1. Mo13NbTa2 in P4/mmm, No. 123: GGA-PBEsol (remark: doubtful) density of states within about 0.4 eV of the Fermi energy 0.477 states/eV per atom
2. Al8Cd2As7PS2 in Pm, No. 6: HSE06 hybrid DFT 50th-percentile optical transition energy 5.433 eV
3. Ge2SnF8 in C2/m, No. 12, two-dimensional structure, 3-layer: optB88-vdW harmonic mean of the directional hole effective masses 3.016 m_e
4. (0 1 0) V2AlTiC4 surface in C2/m, No. 12, 5.9 Å thin film: HSE06 hybrid DFT theoretical energy band gap 0.00 eV